Computed values

Task: estimate the HISS result for interstitial Mo (Mo_i) in monoclinic HfO2 (net spin 2 μB at charge +2 and 1 μB at charge +1, in a metastable form at charge +1) (remark: such values missed their lab check).
Answer: emission bandwidth at 0 K for electron capture by a center of charge +2 0.50 eV